First-principles data

Crystal, Symmetry, Theory, Lattice thermal conductivity at 300 K by Slack's formula [W/(m K)]
Li2Mg3Si2, R3m, Slack's formula on r2SCAN+rVV10's elastic constants, 26.5
NiTiTeO6, P42nm, Slack's formula on r2SCAN+U's elastic constants, 9.5